Computed values

Cs4IrS4 in C2/m
functional: PBEsol
remark: not the ground state
compression modulus: 17 GPa

Pt3 S6 Se4 V2 in P3m1
functional: rev-vdW-DF2
net magnetic moment μ: 0.15 μ_B/atom